Simulation summary

r²SCAN predicts that SnZn3CdO6 (R3m) (+4.5% [1-100]/[0001] shear strain) has an average nearest-neighbour interatomic distance of 2.017 Å, a shortest Sn–neighbor distance in the first coordination shell of 2.030 Å and a longest Sn–neighbour distance in the first coordination sphere of 2.267 Å.
HSE gives chalcopyrite GaAgSe2 (I-42d) (+0.75% [110]/[001] shear strain) an average nearest-neighbour interatomic distance of 2.483 Å, a shortest Ag–neighbor distance in the first coordination shell of 2.661 Å and a longest Ag–neighbour distance in the first coordination sphere of 2.667 Å.
rev-vdW-DF2 gives ordered BiScSe2Te0.25S0.75 (Pm) (constrained to the Bi4As4Se8TeS3 lattice) an average nearest-neighbour interatomic distance of 2.737 Å and an average distance from the Sc site to its first coordination shell of 2.709 Å.
r²SCAN predicts that AuCs3Ge4 (Pmmn) ([010] axis strained by -1.5%, remaining dimensions unchanged) has an average nearest-neighbour interatomic distance of 2.958 Å, a shortest Ge–neighbor distance in the first coordination shell of 2.543 Å and a longest Ge–neighbour distance in the first coordination sphere of 2.741 Å.
HSE gives ordered Mg0.25Cd0.75HfN2 (C2) (constrained to the MgZn3Hf4N8 lattice) an average nearest-neighbour interatomic distance of 2.032 Å and an average Cd-site bond length (4 nearest neighbors) of 2.179 Å.
r²SCAN predicts that Fe2NbZr3 (P4/mmm) (constrained to the Ti3NbFe2 lattice) has an average nearest-neighbour interatomic distance of 2.621 Å and an average distance from the Zr site to its first coordination shell of 2.582 Å.
r²SCAN gives ordered Zr0.5Ti0.5O2 (P21) (+1.12% [010]/[001] shear strain) an average nearest-neighbour interatomic distance of 1.967 Å, a shortest Ti–neighbor distance in the first coordination shell of 1.835 Å and a longest Ti–neighbour distance in the first coordination sphere of 2.291 Å.
GGA-PBEsol gives Cu2USi2 (P4/nmm) (+3% biaxial (100) strain at constant perpendicular cell length) an average nearest-neighbour interatomic distance of 2.504 Å, a shortest U–neighbor distance in the first coordination shell of 3.078 Å and a longest U–neighbour distance in the first coordination sphere of 3.230 Å.
r²SCAN predicts that CdO (Fm-3m) (+1.6% biaxial (001) strain at constant perpendicular cell length) has an average nearest-neighbour interatomic distance of 2.362 Å, a shortest O–neighbor distance in the first coordination shell of 2.362 Å and a longest O–neighbour distance in the first coordination sphere of 2.400 Å.
r²SCAN predicts that PbLaAgSe3 (P21/m) (on the lattice of BaLaAgSe3) has an average nearest-neighbour interatomic distance of 2.886 Å and an average Pb-site bond length (10 nearest neighbors) of 3.575 Å.
r²SCAN predicts that Ga3B3As4Bi2 (P3m1) (constrained to the Ga3B3As4Sb2 lattice) has an average nearest-neighbour interatomic distance of 2.280 Å and an average Bi-site bond length (4 nearest neighbors) of 2.425 Å.
r²SCAN+rVV10 predicts that trigonal GeSb4Te7 (+2.25% [11-20]/[1-100] shear strain) has an average nearest-neighbour interatomic distance of 2.998 Å, a shortest Sb–neighbor distance in the first coordination shell of 2.985 Å and a longest Sb–neighbour distance in the first coordination sphere of 3.180 Å.